Computed values

Compound; Space group; System; Method; Result
RbBrF2 (11-20); R-3m; 4.6 Å thick; DFT-HSE06; theoretical direct gap Eg,dir 5.186 eV
RbLiTeCl6; P312; -; r2SCAN+SOC; theoretical direct gap Eg,dir 3.033 eV
Cs2NaVO4; P21/m; -; DFT-PBEsol; theoretical direct gap Eg,dir 4.051 eV
AgZn2AlSe4 (100); I-42m; 5.8 Å thick; DFT-PBEsol; theoretical direct gap Eg,dir 1.430 eV
BaN3Cl (010); P2_1/m; 8.9 Å thick; DFT-HSE06; theoretical direct gap Eg,dir 5.435 eV
AlPSiS; P3m1; 2D slab, 2-layer; HSE06+D3; "theoretical direct gap Eg,dir 2.232 eV; direction-averaged hole mass mh (harmonic mean) 2.925 mₑ"
Cd2Zn3Se2Te3; Cm; (010) surface, 4.3 Å film; DFT-PBEsol; theoretical direct gap Eg,dir 2.149 eV
InAl3As4; P3m1; (11-20) surface, 4.1 Å film; DFT-PBEsol; theoretical direct gap Eg,dir 1.973 eV